Simulation summary

1. (11$\bar{2}$0) Ni3 Pt1 surface (R$\bar{3}$m), 7.8 Å film: HSE (remark: doubtful: it includes the strain energy of another functional's geometry) surface energy 1.8 J/m²
2. (1 1 0) F8 Ni1 Y2 surface (C2/m), 11.0 Å film: SOGGA (remark: doubtful: it includes the strain energy of another functional's geometry) surface energy 1.0 J/m²
3. (1 0 0) Mo1 Si2 Ta2 surface (P4/mbm), 6.5 Å film: N12 (remark: doubtful: it includes the strain energy of another functional's geometry) surface energy 2.9 J/m²
4. (10$\bar{1}$0) Ge2 O6 Zr1 surface (P$\bar{3}$1m), 12.7 Å film: HSE surface energy 1.6 J/m²